First-principles data

compound	symmetry	method	remark	ΔEf [eV/atom]
ScIrGa5	P4/mmm	PET-OMat-S (machine-learned potential)	-	-0.50
AgGaSnS4	I-4	r2SCAN+SOC	-	-0.57
Sr2CaZr3N6	C2/m	vdW-DF2	-	-1.55
Pb6S5Se	P-3m1	r2SCAN+SOC	-	-0.57
Cu2Al2Se3S	Pm	DFT-PBEsol	-	-0.52
SrMgC2O6	R-3	MACE-MPA-0 (machine-learned potential)	-	-2.34
Fe3GeAl2	P4/mmm	DFT-PBEsol	-	-0.31
AsPS3	Pc	MS-PBEl	doubtful: it includes the strain energy of another functional's geometry	-0.10